Calculated properties

Within DFT-PBEsol, trigonal Cs6Se5Te [P31m] (remark: doubtful) is found to have a mean electronic dielectric constant ε_∞ of 4.021 and a long-wavelength index of refraction (isotropic average) of 2.005.

Within DFT-PBEsol, ScInN2 [Pmm2] (3 + 3 superlattice) (remark: doubtful) is found to have a mean electronic dielectric constant ε_∞ of 7.270 and a long-wavelength index of refraction (isotropic average) of 2.696.